First-principles data

HSE06 on r2SCAN geometries run on amorphous Ga-Zn oxide (Ga:Zn = 5:1), Ga atom (with a share of the trapped electrons; neighbours O at 1.84, 1.92 and 1.95 Å; nearest metal Ga at 2.47 Å; 1.65 Å from the defect) at an O vacancy with one H 2.8 Å away (charge -1; as H on metal; the missing O was bonded to 3 Ga; the metals nearest to the vacant site are Ga at 1.5 Å, Ga at 1.6 Å, Ga at 2.3 Å, Ga at 2.9 Å and Ga at 3.1 Å) (remark: such values missed their lab check; a learned potential made the glass; metals trap two of the electrons) finished: ⁷¹Ga NMR quadrupolar coupling parameter C_Q = -27.2 MHz, EFG asymmetry parameter η = 0.41
r2SCAN-D4/SMD//B3LYP-D4 with no outer waters run on aqueous conversion of [Mn(C6H4O2)(OH)(H2O)2]⁻ (distorted trigonal bipyramidal, sextet, ligand bound by 2 phenolic O) to [Mn(C6H5O2)(OH)2(H2O)]⁻ (tetrahedral, sextet, ligand bound by 1 phenolic O, protonated at phenolic O), balanced by liquid water; ligand, in any protonation state: catecholate (remark: not checked against measurements) finished: ΔG⦵ at 25 °C = 19.8 kJ mol⁻¹
PBEsol on r2SCAN geometries run on MoSi2 (I4/mmm), In migration by the interstitial mechanism (remark: not checked against measurements; a lower, disordered structure isn't counted) finished: activation energy for migration within the (001) plane = 1.94 eV, upper limit on the migration energy for diffusion in all three dimensions = 3.68 eV
r2SCAN-D4//ωB97X-D3(BJ) run on gas-phase ion-pair formation e⁻ + Hf(OMe)4(thf) → Hf(OMe)3(thf)⁺ + OCH3⁻ + e⁻, thf: tetrahydrofuran (remark: not checked against measurements) finished: thermodynamic energy threshold E_thr at 0 K = 7.40 eV